First-principles data

half-Heusler LiZnAs (space group No. 216) by GGA-PBE -> largest normal-mode wavenumber at the simulation cell's Brillouin-zone center 354.1 cm⁻¹
rhombohedral SbAs (space group No. 160) by SCAN -> largest normal-mode wavenumber at the simulation cell's Brillouin-zone center 206.5 cm⁻¹
SnGeSi4O12 (space group C2) by GGA-PBEsol -> largest normal-mode wavenumber at the simulation cell's Brillouin-zone center 1146 cm⁻¹
tetragonal Zr2HfNbO8 (space group No. 121) by SevenNet-0 (machine-learned potential) -> largest normal-mode wavenumber at the simulation cell's Brillouin-zone center 609.6 cm⁻¹